First-principles data

- trigonal Ta$_2$W$_7$ (No. 164): optB88-vdW E$_{form}$ -0.09 eV atom⁻¹
- Ta2PdAuAl2 (C2/m): DFT-PBEsol E$_{form}$ -0.38 eV atom⁻¹
- tetragonal YIn$_2$Al (No. 123): SCAN (remark: doubtful: it includes the strain energy of another functional's geometry) E$_{form}$ -0.53 eV atom⁻¹
- Ti3PtN (Pm-3m): TPSS E$_{form}$ -1.21 eV atom⁻¹
- tetragonal CaSnAs$_2$ (No. 122): DFT-HSE06 E$_{form}$ -0.57 eV atom⁻¹
- trigonal ZrVCSi (No. 164): DFT-PBEsol E$_{form}$ -0.67 eV atom⁻¹
- cubic PdSnSb (No. 216): DFT-PBEsol E$_{form}$ -0.35 eV atom⁻¹
- In3GaP2As2 (P3m1): rev-vdW-DF2 (remark: doubtful: it includes the strain energy of another functional's geometry) E$_{form}$ -0.20 eV atom⁻¹